Computed values

RPBE on rescaled rev-vdW-DF2 geometries gives F in place of one Ni atom 0.2 Å below the Al/Ni-terminated NiAl(110) surface (F relaxes off the site) (remark: the same calculation in rev-vdW-DF2 missed its lab check on pure metals) an E_sub (F from HF(g) − ½ H2(g), Ni to FM bulk Ni) of -0.18 eV and a ΔE_seg (this site minus the equivalent site at 4.2 Å depth) of -2.26 eV.
rev-vdW-DF2 gives Pt_Mo in Mo(110) (site depth 4.4 Å) (remark: this method missed its lab check on pure metals) a substitution energy of Pt for Mo relative to bulk Pt and bulk Mo of 0.34 eV.
rev-vdW-DF2 gives oxygen replacing one titanium atom 1.0 Å below the silicon-terminated (021) face of C49-TiSi2 (axes a < c < b, O relaxes off the site) (remark: this method missed its lab check on pure metals; the real surface would probably be partly covered by its own adatoms) an incorporation energy of O in place of Ti (vs. gaseous H2O less H2 for O, crystalline Ti for the removed atom) of 1.74 eV and a ΔE_seg (this site minus the equivalent site at 4.5 Å depth) of -1.56 eV.
BEEF-vdW on rescaled rev-vdW-DF2 geometries gives a single P-for-Co substitution 3.8 Å under the terminating Si plane of CoSi2(111) (remark: the same calculation in rev-vdW-DF2 missed its lab check on pure metals; the thin clean slab is slightly more stable with its upper planes slid) a reaction energy for substituting P for Co, consuming PH3(g) and releasing 3/2 H2(g) and ferromagnetic Co(s) of 1.42 eV.
r2SCAN+rVV10 on rescaled rev-vdW-DF2 geometries predicts that Sn in place of one Rh atom 5.2 Å below the Rh(110) surface (remark: the same calculation in rev-vdW-DF2 missed its lab check on pure metals; run without spin, though it may be magnetic) has a Sn-for-Rh substitution energy vs. α-Sn(s) and Rh(s) of -0.68 eV.
r2SCAN+rVV10 on rescaled rev-vdW-DF2 geometries predicts that the hexagonal MoSi2(10-11) surface (Si-terminated) containing one B-on-Mo point defect at a depth of 4.6 Å (B relaxes off the site) (remark: the same calculation in rev-vdW-DF2 missed its lab check on pure metals; metastable, as the impurity lies lower away from the site) has an E_subst for B replacing Mo, with μ(B) = E(BH3, gas) − (3/2)E(H2, gas) and μ(Mo) = E(solid Mo) per atom of 3.94 eV.
rev-vdW-DF2 gives substitutional Ag on one Si site 4.2 Å below the Si-terminated TaSi2(10-12) surface (remark: this method missed its lab check on pure metals) a substitution energy of Ag for Si relative to bulk Ag and bulk Si of 2.27 eV.
RPBE on rescaled rev-vdW-DF2 geometries gives the Ru_Ni defect 4.0 Å beneath the Ni/Si-terminated (111) surface of NiSi (axes b < a < c) (remark: the same calculation in rev-vdW-DF2 missed its lab check on pure metals) a Ru_Ni defect formation energy (μ_Ru from solid Ru, μ_Ni from ferromagnetic bulk Ni) of 0.00 eV.
RPBE on rescaled rev-vdW-DF2 geometries gives a single S-for-Nb substitution 1.2 Å under the terminating Si plane of NbSi2(10-12) (S relaxes off the site) (remark: the same calculation in rev-vdW-DF2 missed its lab check on pure metals; metastable, as the impurity lies lower away from the site) an incorporation energy of S in place of Nb (vs. gaseous H2S less H2 for S, crystalline Nb for the removed atom) of 1.94 eV and a ΔE_seg (this site minus the equivalent site at 4.1 Å depth) of -2.50 eV.
BEEF-vdW on rescaled rev-vdW-DF2 geometries gives the Br_Al defect 2.1 Å beneath the Al/Ru-terminated (110) surface of RuAl (remark: the same calculation in rev-vdW-DF2 missed its lab check on pure metals) a ΔE for host + HBr(g) → host with Br replacing one Al + ½ H2(g) + Al(s) of 4.71 eV and a ΔE_seg (this site minus the equivalent site at 4.2 Å depth) of -0.01 eV.
r2SCAN+rVV10 on rescaled rev-vdW-DF2 geometries gives Hf in place of one Cu atom 1.2 Å below the Cu(110) surface (remark: the same calculation in rev-vdW-DF2 missed its lab check on pure metals) a substitution energy of Hf for Cu relative to bulk Hf and bulk Cu of 0.13 eV and a ΔE_seg (this site minus the equivalent site at 3.7 Å depth) of -0.33 eV.
rev-vdW-DF2 predicts that substitutional Ga on one Si site 1.9 Å below the Si-terminated PtSi(011) surface (axes b < a < c) (remark: this method missed its lab check on pure metals) has an E_subst for Ga replacing Si, with μ(Ga) = E(GaH3, gas) − (3/2)E(H2, gas) and μ(Si) = E(solid Si) per atom of -1.47 eV and a ΔE_seg (this site minus the equivalent site at 5.1 Å depth) of 0.24 eV.
RPBE on rescaled rev-vdW-DF2 geometries gives substitutional Si on one Al site 5.4 Å below the Al-terminated Al3Ti(110) surface (remark: the same calculation in rev-vdW-DF2 missed its lab check on pure metals) a substitution energy of Si for Al relative to bulk Si and bulk Al of -0.13 eV.
r2SCAN+rVV10 on rescaled rev-vdW-DF2 geometries gives W_Nb in Nb(110) (site depth 4.6 Å) (remark: the same calculation in rev-vdW-DF2 missed its lab check on pure metals) a substitution energy of W for Nb relative to bulk W and bulk Nb of -0.10 eV.
RPBE on r2SCAN geometries predicts that Mo on Ti's site in amorphous TiSi (mean over sites) (remark: not checked against measurements; a learned potential made the glass) has a substitution energy with bulk Mo and bulk Ti as reference states of 0.72 eV.
BEEF-vdW on rescaled rev-vdW-DF2 geometries predicts that a single Mo-for-Ni substitution 0.7 Å under the terminating Si plane of NiSi2(111) (remark: the same calculation in rev-vdW-DF2 missed its lab check on pure metals) has a Mo_Ni defect formation energy (μ_Mo from solid Mo, μ_Ni from ferromagnetic bulk Ni) of 1.46 eV and a ΔE_seg (this site minus the equivalent site at 3.8 Å depth) of -0.32 eV.
r2SCAN+rVV10 on rescaled rev-vdW-DF2 geometries gives C_Ru in Ru(0001) (site depth 4.2 Å) (C relaxes off the site) (remark: the same calculation in rev-vdW-DF2 missed its lab check on pure metals) a formation energy of substitutional C at the Ru site with respect to CH4(g) − 2 H2(g) and Ru(s) of 4.77 eV.
r2SCAN+rVV10 on rescaled rev-vdW-DF2 geometries gives As in place of one Ta atom 1.3 Å below the Al-terminated Al3Ta(110) surface (As relaxes off the site) (remark: the same calculation in rev-vdW-DF2 missed its lab check on pure metals) an E_subst for As replacing Ta, with μ(As) = E(AsH3, gas) − (3/2)E(H2, gas) and μ(Ta) = E(solid Ta) per atom of 1.39 eV and a ΔE_seg (this site minus the equivalent site at 4.0 Å depth) of -0.61 eV.
RPBE on rescaled rev-vdW-DF2 geometries predicts that a single substitutional Rh impurity in the surface plane of Ir(111) (remark: the same calculation in rev-vdW-DF2 missed its lab check on pure metals) has a substitution energy of Rh for Ir relative to bulk Rh and bulk Ir of -0.13 eV and a ΔE_seg (this site minus the equivalent site at 4.4 Å depth) of -0.05 eV.
r2SCAN+rVV10 on rescaled rev-vdW-DF2 geometries predicts that substitutional F at a top-layer Al site of the Al/Rh-terminated RhAl(110) surface (F relaxes off the site) (remark: the same calculation in rev-vdW-DF2 missed its lab check on pure metals; metastable, as the impurity lies over 1 eV lower away from the site) has a ΔE for host + HF(g) → host with F replacing one Al + ½ H2(g) + Al(s) of 2.89 eV and a ΔE_seg (this site minus the equivalent site at 4.3 Å depth) of -2.40 eV.
BEEF-vdW on rescaled rev-vdW-DF2 geometries gives a single Cu-for-Si substitution 0.4 Å under the terminating Sc plane of ScSi(010) (axes c < a < b) (remark: the same calculation in rev-vdW-DF2 missed its lab check on pure metals) a substitution energy of Cu for Si relative to bulk Cu and bulk Si of 1.05 eV.